Computed values

gaseous 1,4-C6H4F2, name: 1,4-difluorobenzene; ωB97X-D3(BJ); C-F bond distance 1.349 Å; r$_{min}$(C–C bond) 1.383 Å; maximum C-C bond length 1.389 Å; C-H bond distance 1.083 Å
gaseous CH2=CF, name: 1-fluorovinyl radical; ωB97X-D3(BJ); C-F bond distance 1.310 Å; C–C distance 1.311 Å; r$_{min}$(C–H bond) 1.081 Å; largest bond distance r(C–H) 1.087 Å
gaseous CF3SF5⁻, doublet, anion of: trifluoromethylsulfur pentafluoride; ωB97X-D3(BJ); C-F bond distance 1.336 Å; distance between S and C 1.924 Å; r$_{min}$(S–F bond) 1.670 Å; largest bond distance r(S–F) 1.976 Å
gaseous c-C3F6⁻, doublet, anion of: hexafluorocyclopropane; ωB97X-D3(BJ); C-F bond distance 1.424 Å; C–C bond length 1.438 Å
gaseous CF3NF2, name: pentafluoromethylamine; ωB97X-D3(BJ); C-F bond distance 1.323 Å; distance between C and N 1.491 Å; N-F bond distance 1.376 Å
gaseous c-C4H6F2⁺, doublet, cation of: 1,1-difluorocyclobutane; ωB97X-D3(BJ); C-F bond distance 1.292 Å; r$_{min}$(C–C bond) 1.492 Å; maximum C-C bond length 1.899 Å; C-H bond distance 1.089 Å
gaseous C6H5F⁺, doublet, cation of: fluorobenzene; ωB97X-D3(BJ); C-F bond distance 1.293 Å; r$_{min}$(C–C bond) 1.361 Å; maximum C-C bond length 1.424 Å; C-H bond distance 1.084 Å
gaseous CHF2CN, name: difluoroacetonitrile; ωB97X-D3(BJ); C-F bond distance 1.351 Å; C-H bond distance 1.093 Å; C–C distance 1.484 Å; C-N bond distance 1.146 Å
gaseous CF2=C=CF2, name: tetrafluoroallene; ωB97X-D3(BJ); C-F bond distance 1.318 Å; C–C bond length 1.294 Å
gaseous CF3SO3H, name: trifluoromethanesulfonic acid; ωB97X-D3(BJ); C-F bond distance 1.326 Å; distance between C and S 1.844 Å; r$_{min}$(S–O bond) 1.414 Å; largest bond distance r(S–O) 1.579 Å; O-H bond distance 0.969 Å